First-principles data

## α-cristobalite SiO2(101) with 4.9 F per nm², then modified (added HF: 4.9 per nm²), recoil ejection of HF from the surface, kick along the outward normal to the group HF as a whole, which has no covalent bonds to the surface and whose F lies 1.21 Å below the highest atom, 1.63 nm² cell at 0 K, one trajectory after a recoil of 1.106 eV
r2SCAN molecular dynamics results
remark: may be off, as the trajectory didn't conserve energy well
force pulling the HF back (at 16.3 fs): 0.16 eV/Å
force pulling the HF back (at 32.8 fs): 0.24 eV/Å
force pulling the HF back (at 49.3 fs): 0.39 eV/Å
force pulling the HF back (at 68.8 fs): 0.39 eV/Å
force pulling the HF back (at 92.8 fs): 0.29 eV/Å
force pulling the HF back (at 119.8 fs): 0.20 eV/Å